DFT results

With GGA-PBEsol, we obtain for B2 CoFe (Pm-3m) a heat of formation of -0.03 eV atom⁻¹.
Calculations on Hf5 S3 Se7 (P3m1) with LDA yield a heat of formation of -1.44 eV atom⁻¹.